[LDA] monoclinic (P21/c) HfO2 with Zr on 25% of the cation sites, with the dopants filling adjacent cation planes in turn, normal to the polar phase's a axis, stress-free, Hf24Zr8O64 cell (remark: not checked against measurements): mean optical permittivity = 5.06